First-principles data

We ran r2SCAN+D3(BJ) on C<sub>9</sub>H<sub>8</sub>BrNO<sub>2</sub> (P-1) (at 6 GPa) and found that its harmonic average of the effective mass of holes over crystal directions is 0.795 m0. When Pd1 Pt3 Sn2 Y2 (P3m1) is calculated with DFT-HSE06, the ΔH<sub>f</sub> is -1.17 eV/atom. When Hf2 P2 Pd1 Ru1 (Cm) is calculated with DFT-HSE06, the volume is 17.4 Å³/atom. We ran DFT-r2SCAN on post-perovskite Fe2O3 (Cmcm) (+1.2% biaxial strain in the (010) plane) and found that its a-axis lattice constant is 2.867 angstrom, its unit-cell edge length b is 9.328 angstrom, its unit-cell edge length c is 7.293 angstrom, its density is 5.438 g/cm³, its mean NN distance is 2.008 angstrom and its min. O–1NN distance is 2.000 angstrom. As measured, unstrained Fe2O3 (maghemite) has a density of 5 g/cm³ (approximate, natural mineral).